According to RPBE, In3Se4S(001) (No. 8) has a ΔE_ads(COOH) at the RPBE level of -0.33 eV.
At the RPBE level, AlCoReSi(110) (No. 216) (slab: large) shows a ΔE_ads(COOH) at the RPBE level of -1.32 eV, a ΔE_ads(HCOO) at the RPBE level of -1.73 eV and a ΔE_COOH* − ΔE_HCOO* calculated with RPBE of 0.41 eV.
At the RPBE level, the (001) surface of Fe5GeB2 (I4/mcm) shows a ΔE_ads(COOH) at the RPBE level of -0.30 eV, a ΔE_ads(HCOO) at the RPBE level of -0.68 eV and a ΔE_COOH* − ΔE_HCOO* calculated with RPBE of 0.38 eV.
At the RPBE level, Zn3Ni20B6(111) (No. 225) shows a ΔE_ads(COOH) at the RPBE level of -0.83 eV, a ΔE_ads(HCOO) at the RPBE level of -1.27 eV and a ΔE_COOH* − ΔE_HCOO* calculated with RPBE of 0.45 eV.
At the RPBE level, Fe5Si(01-12) (No. 164) (slab: large) shows a ΔE_ads(COOH) at the RPBE level of -1.03 eV, a ΔE_ads(HCOO) at the RPBE level of -1.34 eV and a ΔE_COOH* − ΔE_HCOO* calculated with RPBE of 0.31 eV.
At the RPBE level, Al2Au4Re2Si(001) (No. 139) (slab: large) shows a ΔE_ads(COOH) at the RPBE level of 0.15 eV, a ΔE_ads(HCOO) at the RPBE level of -0.16 eV and a ΔE_COOH* − ΔE_HCOO* calculated with RPBE of 0.31 eV.